First-principles data

Crystal, System, Theory, Remark, Result
low-density amorphous InGaZnO4 (5.53 g/cm³), "O atom (bonded to 2 In and 2 Zn at 1.98 to 2.19 Å), defect-free, quenched sample 1", r²SCAN, such values missed their lab check; a learned potential made the glass, ¹⁷O quadrupolar coupling constant C_Q -3.99 MHz; EFG tensor asymmetry 0.29
amorphous InGaO_x (In/Ga = 1/1), "O atom (bonded to 1 In and 2 Ga; 2.07 Å from the defect) at interstitial H (charge -1; as a hydroxyl; nearest metals In at 2.6 Å, In at 2.7 Å, Ga at 2.8 Å, In at 2.8 Å and In at 3.0 Å)", LAK on r²SCAN geometries, "such values missed their lab check; a learned potential made the glass; the structure isn't a minimum in HSE06; metals trap two of the electrons, and in HSE06 such forms are almost never as stable as charge +1; includes a lasting rearrangement of the glass", ¹⁷O quadrupolar coupling constant C_Q 4.63 MHz
amorphous In-Ga-Zn oxide (In:Ga:Zn = 2:1:1), "O atom (bonded to 3 In and 1 Zn at 2.07 to 2.35 Å), defect-free, quenched sample 5", HSE06 on r²SCAN geometries, such values missed their lab check; a learned potential made the glass, ¹⁷O quadrupolar coupling constant C_Q -3.05 MHz
"amorphous multicomponent oxide with In, Ga and Zn cations in a mole ratio of 10:1:1", "O atom (bonded to 4 In; 3.25 Å from the defect) at an O vacancy holding one H (charge -1; as H on metal; the missing O was bonded to 4 In; nearest metals In at 1.7 Å, In at 1.9 Å, In at 2.2 Å, In at 3.1 Å and In at 3.7 Å)", LAK on r²SCAN geometries, "such values missed their lab check; a learned potential made the glass; it may ionize in a larger cell; metals trap two of the electrons, and in HSE06 such forms are almost never as stable as charge +1", ¹⁷O quadrupolar coupling constant C_Q -1.75 MHz
amorphous In-Ga-Zn oxide (In:Ga:Zn = 3:1:2), "O atom (bonded to 2 In and 1 Ga; 3.07 Å from the defect) at an O vacancy holding one H (charge +1; as H on metal; the missing O was bonded to 1 In, 1 Ga and 2 Zn; nearest metals Ga at 1.7 Å, In at 2.2 Å, Zn at 2.9 Å, Zn at 3.0 Å and Zn at 3.0 Å)", HSE06 on r²SCAN geometries, such values missed their lab check; a learned potential made the glass; includes a lasting rearrangement of the glass, ¹⁷O quadrupolar coupling constant C_Q 4.59 MHz
amorphous GaZnO_x (Ga/Zn = 5/1), "O atom (bonded to 3 Ga; 3.85 Å from the defect) at interstitial H (charge +1; as a hydroxyl; nearest metals Zn at 2.4 Å, Ga at 2.6 Å, Ga at 2.6 Å, Zn at 2.8 Å and Zn at 2.8 Å)", LAK on r²SCAN geometries, such values missed their lab check; a learned potential made the glass, ¹⁷O quadrupolar coupling constant C_Q 4.94 MHz
"amorphous multicomponent oxide with In, Ga and Zn cations in a mole ratio of 5:1:6", "O atom (bonded to 3 In and 1 Ga; to 2 In, 1 Ga and 1 Zn without the defect; 2.73 Å from the defect) at interstitial H (charge -1; as H on metal; nearest metals Zn at 1.7 Å, Zn at 1.8 Å, In at 2.6 Å, In at 2.9 Å and Ga at 3.0 Å)", HSE06 on r²SCAN geometries, "such values missed their lab check; a learned potential made the glass; usually not the lowest form at this charge; the sign means little, as η is near 1", ¹⁷O quadrupolar coupling constant C_Q -1.77 MHz
"amorphous multicomponent oxide with In, Ga and Zn cations in a mole ratio of 4:1:1", "O atom (bonded to 3 In and 1 Ga; 2.64 Å from the defect) at an O vacancy holding one H (charge +1; as H on metal; the missing O was bonded to 2 In and 2 Ga; nearest metals Ga at 1.8 Å, Ga at 2.0 Å, In at 2.3 Å, In at 2.4 Å and Ga at 3.4 Å)", LAK on r²SCAN geometries, such values missed their lab check; a learned potential made the glass, ¹⁷O quadrupolar coupling constant C_Q 3.11 MHz
"amorphous multicomponent oxide with In, Ga and Zn cations in a mole ratio of 2:2:1", "O atom (bonded to 1 In and 2 Ga; 2.77 Å from the defect) at interstitial H (charge -1; as H on metal; nearest metals In at 1.9 Å, In at 1.9 Å, Zn at 3.0 Å, Ga at 3.3 Å and In at 3.4 Å)", HSE06 on r²SCAN geometries, such values missed their lab check; a learned potential made the glass; usually not the lowest form at this charge, ¹⁷O quadrupolar coupling constant C_Q 5.40 MHz
"amorphous multicomponent oxide with In, Ga and Zn cations in a mole ratio of 1:3:6", "O atom (neighbours Ga at 1.85 Å (which has 4 O), Zn at 1.93 Å (4 O), Zn at 1.96 Å (4 O); 2.81 Å from the defect) at interstitial H (charge -1; as H on metal; nearest metals Ga at 1.6 Å, Ga at 2.3 Å, Zn at 2.6 Å, Zn at 3.1 Å and Zn at 3.3 Å)", HSE06 on r²SCAN geometries, such values missed their lab check; a learned potential made the glass; usually not the lowest form at this charge, ¹⁷O quadrupolar coupling constant C_Q 2.95 MHz; EFG tensor asymmetry 0.22
"amorphous multicomponent oxide with In, Ga and Zn cations in a mole ratio of 5:1:3", "O atom (bonded to 4 In at 2.15 to 2.22 Å) (the 3rd highest in coupling of 3 such), defect-free, quenched sample 1", r²SCAN with semicore states, such values missed their lab check; a learned potential made the glass, ¹⁷O quadrupolar coupling constant C_Q -2.40 MHz
amorphous In2O3 (a-In2O3), "O atom (bonded to 3 In at 2.05 to 2.15 Å), defect-free, quenched sample 2", LAK on r²SCAN geometries, such values missed their lab check; a learned potential made the glass, ¹⁷O quadrupolar coupling constant C_Q -3.51 MHz
amorphous In-Ga oxide (In:Ga = 3:1), "O atom (bonded to 3 In and 1 Ga at 2.08 to 2.14 Å), defect-free, quenched sample 2", LAK on r²SCAN geometries, such values missed their lab check; a learned potential made the glass, ¹⁷O quadrupolar coupling constant C_Q -2.01 MHz
amorphous InGaO_x (In/Ga = 2/1), "O atom (bonded to 2 In and 2 Ga at 1.86 to 2.44 Å), defect-free, quenched sample 2", r²SCAN with semicore states, such values missed their lab check; a learned potential made the glass, ¹⁷O quadrupolar coupling constant C_Q 2.57 MHz
amorphous InZnO_x (In/Zn = 1/5), "O atom (bonded to 4 Zn at 1.94 to 2.14 Å), defect-free, quenched sample 1", HSE06 on r²SCAN geometries, such values missed their lab check; a learned potential made the glass, ¹⁷O quadrupolar coupling constant C_Q -2.18 MHz
amorphous InZnO_x (In/Zn = 2/1), "O atom (bonded to 2 In and 1 Zn; 3.61 Å from the defect) at an O vacancy holding two H (charge 0; as two H on metals; the missing O was bonded to 4 In; nearest metals In at 2.1 Å, In at 2.2 Å, In at 2.7 Å, In at 3.0 Å and In at 3.5 Å)", LAK on r²SCAN geometries, such values missed their lab check; a learned potential made the glass; the structure isn't a minimum in HSE06, ¹⁷O quadrupolar coupling constant C_Q 4.82 MHz
"amorphous multicomponent oxide with In, Ga and Zn cations in a mole ratio of 3:1:1", "O atom (bonded to 1 In, 2 Ga and 1 Zn; 3.69 Å from the defect) at interstitial H (charge +1; as a hydroxyl; nearest metals Ga at 2.6 Å, In at 2.6 Å, In at 2.6 Å, In at 3.0 Å and Zn at 3.2 Å)", r²SCAN, such values missed their lab check; a learned potential made the glass, ¹⁷O quadrupolar coupling constant C_Q -2.67 MHz; EFG tensor asymmetry 0.73
"amorphous multicomponent oxide with In, Ga and Zn cations in a mole ratio of 1:1:2", "O atom (bonded to 2 In, 1 Ga and 1 Zn at 1.99 to 2.20 Å), defect-free, quenched sample 6", r²SCAN, such values missed their lab check; a learned potential made the glass, ¹⁷O quadrupolar coupling constant C_Q -2.74 MHz; EFG tensor asymmetry 0.55
amorphous InZnO_x (In/Zn = 1/3), "O atom (bonded to 1 In and 3 Zn; to 1 In and 4 Zn without the defect; 2.61 Å from the defect) at an O vacancy (charge +2; the missing O was bonded to 1 In and 4 Zn; nearest metals Zn at 2.0 Å, Zn at 2.0 Å, In at 2.3 Å, Zn at 2.8 Å and Zn at 2.9 Å)", r²SCAN, such values missed their lab check; a learned potential made the glass, ¹⁷O quadrupolar coupling constant C_Q -2.13 MHz; EFG tensor asymmetry 0.68
amorphous Ga2O3 (a-Ga2O3), "O atom (bonded to 4 Ga; 2.65 Å from the defect) at interstitial H (charge -1; as H on metal; nearest metals Ga at 1.5 Å, Ga at 2.7 Å, Ga at 2.9 Å, Ga at 3.1 Å and Ga at 3.4 Å)", LAK on r²SCAN geometries, such values missed their lab check; a learned potential made the glass; usually not the lowest form at this charge, ¹⁷O quadrupolar coupling constant C_Q 1.49 MHz
amorphous In-Ga-Zn oxide (In:Ga:Zn = 1:1:4), "O atom (bonded to 1 In and 3 Zn at 1.97 to 2.10 Å), defect-free, quenched sample 3", HSE06 on r²SCAN geometries, such values missed their lab check; a learned potential made the glass, ¹⁷O quadrupolar coupling constant C_Q -3.02 MHz
"amorphous multicomponent oxide with In, Ga and Zn cations in a mole ratio of 4:2:3", "O atom (bonded to 1 In, 1 Ga and 2 Zn; 3.79 Å from the defect) at interstitial H (charge +1; as a hydroxyl; nearest metals Ga at 2.5 Å, In at 2.5 Å, In at 2.6 Å, Ga at 2.7 Å and In at 2.8 Å)", HSE06 on r²SCAN geometries, such values missed their lab check; a learned potential made the glass, ¹⁷O quadrupolar coupling constant C_Q 2.94 MHz
amorphous In-Ga-Zn oxide (In:Ga:Zn = 1:4:1), "O atom (bonded to 4 Ga; 2.53 Å from the defect) at interstitial H (charge -1; as H on metal; nearest metals Ga at 1.6 Å, Ga at 1.7 Å, Ga at 2.9 Å, Ga at 3.1 Å and Ga at 3.2 Å)", LAK on r²SCAN geometries, such values missed their lab check; a learned potential made the glass; usually not the lowest form at this charge, ¹⁷O quadrupolar coupling constant C_Q 3.59 MHz
amorphous In-Zn oxide (In:Zn = 5:1), "O atom (bonded to 4 In at 2.08 to 2.43 Å), defect-free, quenched sample 2", r²SCAN, such values missed their lab check; a learned potential made the glass, ¹⁷O quadrupolar coupling constant C_Q 2.25 MHz; EFG tensor asymmetry 0.79